{"formula": "reaction Al(N(CH3)2)3* → Al(N(CH3)2)2* + N(CH3)2* on Al/Sc-terminated Al3Sc(111) precovered with 2.0 (MeCp) per nm²", "case": "surface cell area 2.03 nm²", "xc": "RPBE//rev-vdW-DF2", "remark": "the surface itself rearranges; the reactant is unbound in this method, so this means little", "activation energy from the adsorbed reactant [eV]": 0.46}
{"formula": "reaction Si2H6* → 2 SiH3* on Si-terminated C54-TiSi2(111) precovered with 3.9 (Cp) per nm²", "case": "surface cell area 1.82 nm²", "xc": "optB88-vdW//rev-vdW-DF2", "remark": "the same calculation in rev-vdW-DF2 missed its lab check on clean surfaces' barriers; the layer has a lower arrangement that the search missed", "activation energy from the adsorbed reactant [eV]": 1.48, "Ea,app (from the gas-phase reactant) [eV]": 1.02}